First-principles data

LAK ΔSCF on r²SCAN geometries predicts that a metal with a share of the trapped electrons at an O vacancy holding one H (charge -1; with two electrons trapped on metals) in a-In–Ga–Zn–O with cation ratio In:Ga:Zn = 3:1:2 (remark: not checked against measurements; a learned potential made the glass; most sites may ionize in a larger cell; some sites aren't minima in HSE06; most sites are probably less stable than at charge +1) has a Ga 2p ΔBE spread (1σ over the 6 selected sites that are Ga) of 0.18 eV.